the transition state of the gas-phase reaction Ru(cymene) + C6H5OH → RuH(OC6H5)(cymene), triplet path; second reactant: a molecular model of a phenolic hydroxyl; surface modeled: an oxidised carbon mask, or a resist; cymene: p-cymene / ωB97X-D3(BJ) (remark: another of the model's groups binds in the highest saddle, which may lie too low) / fragment spin population of reactant 1: 1.32
intermediate of the gas-phase ligand exchange Co(Me-amd)2 + AlH3 → CoH(Me-amd) + AlH2(Me-amd), quartet, with both the old and the new bonds; Me-amd: N,N'-dimethylacetamidinate / ωB97X-D3(BJ) / fragment spin population of reactant 1: 2.87